ZrCuTlF7 (space group Cmcm) by r²SCAN+U -> E_form -2.99 eV per atom
Pd2RhTi2 (space group Cmcm) by r²SCAN -> E_form -0.70 eV per atom
Rb5Pu2O12 (space group P-1) by r²SCAN -> E_form -1.90 eV per atom
ScNaF4 (space group P31) by r²SCAN -> E_form -3.86 eV per atom
Cu12Ga3Ge (space group P4/mmm) by r²SCAN -> E_form -0.06 eV per atom
Pd2Rh2Y7 (space group Imm2) by r²SCAN -> E_form -0.66 eV per atom
LaCuAlGe2 (space group I-4m2) by r²SCAN -> E_form -0.53 eV per atom
Sn6Ag4Ba (space group P-6m2) by r²SCAN -> E_form -0.07 eV per atom